* K2La2Zr3SnO12 (space group I4mm): PBE0+D3(BJ)-ATM (remark: doubtful: it includes the strain energy of another functional's geometry) energy of mixing from KLaSn2O6 and KLaZr2O6 in the P4/mmm structure -8.987 meV/atom
* KLaZrSnO6 (space group I4/mmm): DFT (PBEsol) (remark: doubtful: it includes the strain energy of another functional's geometry) energy of mixing from KLaSn2O6 and KLaZr2O6 in the P4/mmm structure -19.47 meV/atom